Simulation summary

compound, symmetry, system, functional, electron effective mass m* [m₀]
ZrCl4 (zirconium chloride), P2/c, under 1.5 GPa, DFT (LDA), 1.49